Calculated properties

r2SCAN run on melt-quenched amorphous InGaZnO4 (quench rate 3 K/ps), Zn atom (bonded to 4 O; to 5 O without the defect; 2.53 Å from the defect) at an O vacancy (charge +2; the missing O was bonded to 1 In, 1 Ga and 2 Zn; nearest metals Ga at 1.9 Å, In at 2.1 Å, Zn at 2.5 Å, Zn at 2.5 Å and In at 3.7 Å) (remark: not checked against measurements; a learned potential made the glass; without the cell's charged background, about 0.2 eV higher per unit of positive charge; with the core hole its sign may differ) finished: initial-state Zn 1s core-level binding energy shift relative to the Zn average in the defect-free film = 0.37 eV, initial-state Zn 1s core-level shift (CLS) from the same atom's binding energy in the pristine structure = 0.31 eV
r2SCAN run on amorphous In-Zn-O with In:Zn = 1:3, Zn atom (bonded to 4 O and 1 H; to 4 O without the defect; 1.90 Å from the defect) at interstitial H (charge -1; as H on metal; nearest metals Zn at 1.8 Å, Zn at 1.9 Å, In at 2.1 Å, Zn at 2.9 Å and Zn at 3.0 Å) (remark: not checked against measurements; a learned potential made the glass; usually not the lowest form at this charge; without the cell's charged background, about 0.2 eV higher per unit of positive charge; with the core hole its sign may differ) finished: initial-state Zn 1s core-level binding energy shift relative to the Zn average in the defect-free film = -0.01 eV, initial-state Zn 1s core-level shift (CLS) from the same atom's binding energy in the pristine structure = -0.06 eV
r2SCAN run on amorphous Ga-Zn-O with Ga:Zn = 1:5, Zn atom (bonded to 4 O; 3.77 Å from the defect) (the lower in shift of 2 such) at an O vacancy (charge 0; the missing O was bonded to 4 Zn; nearest metals Zn at 1.6 Å, Zn at 1.7 Å, Zn at 1.7 Å, Zn at 1.9 Å and Zn at 3.7 Å) (remark: not checked against measurements; a learned potential made the glass; with the core hole its sign may differ) finished: initial-state Zn 1s core-level binding energy shift relative to the Zn average in the defect-free film = -0.04 eV, initial-state Zn 1s core-level shift (CLS) from the same atom's binding energy in the pristine structure = 0.01 eV
r2SCAN run on amorphous In-Ga-Zn oxide (In:Ga:Zn = 1:1:4), Zn atom (bonded to 4 O; to 5 O without the defect; 3.47 Å from the defect) at an O vacancy (charge 0; the missing O was bonded to 4 Zn; nearest metals Zn at 1.5 Å, Zn at 1.8 Å, Zn at 1.9 Å, Zn at 2.8 Å and Zn at 3.3 Å) (remark: not checked against measurements; a learned potential made the glass; with the core hole its sign may differ) finished: initial-state Zn 1s core-level binding energy shift relative to the Zn average in the defect-free film = 0.45 eV, initial-state Zn 1s core-level shift (CLS) from the same atom's binding energy in the pristine structure = 0.18 eV
r2SCAN run on amorphous In-Ga-Zn oxide (In:Ga:Zn = 1:1:2), Zn atom (bonded to 4 O; to 5 O without the defect; 2.18 Å from the defect) at an O vacancy holding one H (charge -1; as H on metal; the missing O was bonded to 1 In, 1 Ga and 2 Zn; nearest metals In at 1.7 Å, In at 2.1 Å, Zn at 2.2 Å, Ga at 2.7 Å and Zn at 3.2 Å) (remark: not checked against measurements; a learned potential made the glass; metals trap two of the electrons, and in HSE06 such forms are almost never as stable as charge +1; includes a lasting rearrangement of the glass; without the cell's charged background, about 0.2 eV higher per unit of positive charge; with the core hole its sign may differ) finished: initial-state Zn 1s core-level binding energy shift relative to the Zn average in the defect-free film = 0.33 eV, initial-state Zn 1s core-level shift (CLS) from the same atom's binding energy in the pristine structure = 0.57 eV
r2SCAN run on amorphous 2:1:1 indium-gallium-zinc oxide, Zn atom (bonded to 4 O; 2.66 Å from the defect) at an O vacancy (charge +2; the missing O was bonded to 3 In and 1 Zn; nearest metals In at 2.2 Å, In at 2.6 Å, Zn at 2.7 Å, In at 2.7 Å and In at 3.3 Å) (remark: not checked against measurements; a learned potential made the glass; includes a lasting rearrangement of the glass; without the cell's charged background, about 0.2 eV higher per unit of positive charge; with the core hole its sign may differ) finished: initial-state Zn 1s core-level binding energy shift relative to the Zn average in the defect-free film = 0.39 eV, initial-state Zn 1s core-level shift (CLS) from the same atom's binding energy in the pristine structure = 0.59 eV